crystal; space group; system; theory; result
tetragonal Ag2BGaO4; No. 82; +0.75% biaxial strain in the (001) plane; r2SCAN meta-GGA; "energy difference ΔE with respect to the unstrained lattice 0.465 meV/atom; direction-averaged in-plane stress σip (positive for tension) 0.872 GPa"
RbBrF2; P63/mmc; +2% biaxial strain in the (0001) plane, other dimensions held; SevenNet-0 (machine-learned potential); "energy difference ΔE with respect to the unstrained lattice 1.973 meV/atom; direction-averaged in-plane stress σip (positive for tension) 0.547 GPa"
tetragonal ordered Pd4Te0.5S0.5; No. 81; -0.8% biaxial strain in the (001) plane; CHGNet 0.3.0 (machine-learned potential); "energy difference ΔE with respect to the unstrained lattice 0.426 meV/atom; direction-averaged in-plane stress σip (positive for tension) -0.609 GPa"
ScAlN2; P-4m2; +2% biaxial strain in the (001) plane, other dimensions held; PET-OMat-S+D3(BJ) (machine-learned potential); "energy difference ΔE with respect to the unstrained lattice 10.50 meV/atom; direction-averaged in-plane stress σip (positive for tension) 6.568 GPa"
tetragonal Al3AsSb2; No. 119; -3.6% biaxial strain in the (001) plane, other dimensions held; DFT (PBEsol); "energy difference ΔE with respect to the unstrained lattice 31.59 meV/atom; direction-averaged in-plane stress σip (positive for tension) -5.613 GPa"
high-pressure clinoenstatite (MgSiO3); C2/c; -0.75% biaxial strain in the (001) plane; rigid-ion Morse (force field); "energy difference ΔE with respect to the unstrained lattice 0.636 meV/atom; direction-averaged in-plane stress σip (positive for tension) -1.272 GPa"
lime (calcium oxide); -; +3% shear strain between [110] and [001]; MS2; "energy difference ΔE with respect to the unstrained lattice 3.159 meV/atom; shear stress 2.394 GPa"
tetragonal AgCuHgS4Sn; No. 82; +1.5% biaxial strain in the (001) plane; PET-MAD-S 1.6 (machine-learned potential); "energy difference ΔE with respect to the unstrained lattice 1.630 meV/atom; direction-averaged in-plane stress σip (positive for tension) 0.762 GPa"
tetragonal Al2BP3; No. 119; +6.75% shear strain between [001] and [110]; PBEsol+D3(BJ); "energy difference ΔE with respect to the unstrained lattice 16.00 meV/atom; shear stress 4.520 GPa"
trigonal ordered Ga0.5Al1.5NP; No. 156; +4.5% biaxial strain in the (0001) plane; r2SCAN meta-GGA; "energy difference ΔE with respect to the unstrained lattice 38.81 meV/atom; direction-averaged in-plane stress σip (positive for tension) 8.176 GPa"
beta1-AlCu3; No. 225; +2% biaxial strain in the (111) plane, other dimensions held; PET-OMat-S (machine-learned potential); "energy difference ΔE with respect to the unstrained lattice 9.695 meV/atom; direction-averaged in-plane stress σip (positive for tension) 5.947 GPa"
monoclinic ordered ZnS0.4Se0.2Te0.4; No. 8; +2% biaxial strain in the (001) plane; r2SCAN meta-GGA; "energy difference ΔE with respect to the unstrained lattice 5.628 meV/atom; direction-averaged in-plane stress σip (positive for tension) 1.880 GPa"